DFT results

rhombohedral Li7Si2 (R-3m) by r²SCAN => magnetic moment per atom 0.0 μB per atom
tetragonal ZnY2H2 (I4/mmm) by GGA-PBEsol => magnetic moment per atom 0.0 μB per atom
cubic CuPdLi2 (Fm-3m) by GGA-PBEsol => magnetic moment per atom 0.0 μB per atom
CsZrI2F5 (P2/m) by r²SCAN+rVV10 => magnetic moment per atom 0.0 μB per atom